Computed values

Within r2SCAN meta-GGA, the Cl(C) defect in Ti6CSb2 (P-62m, no. 189) (substituted fraction x = 1/6) is found to have a DOS near EF (about ±0.4 eV) of 0.849 states/eV per atom.
The Rh(Co) defect (site 1 of 2) in Zn6Co6Mg (C2/m, no. 12) (substituted fraction x = 1/12) was studied in HSE06 hybrid DFT, where its DOS near EF (about ±0.4 eV) equals 0.239 states/eV per atom, its spin polarization near the Fermi level equals 18.19 %, its net spin magnetisation per cell equals 18.77 μ_B and its largest local spin magnetic moment μ_spin equals 1.895 μ_B.
Within r2SCAN-L, PdKRb2F6 (I4/m, no. 87) is found to have a DOS near EF (about ±0.4 eV) of 0.302 states/eV per atom.
Within r2SCAN meta-GGA, the Au(Ni) defect (next to 11 Ni and 1 Ta) in Ni8Ta (I4/mmm, no. 139) (substituted fraction x = 1/24) is found to have a DOS near EF (about ±0.4 eV) of 0.918 states/eV per atom, a spin polarization near the Fermi level of -49.36 %, a net spin magnetisation per cell of 6.505 μ_B and a largest local spin magnetic moment μ_spin of 0.459 μ_B.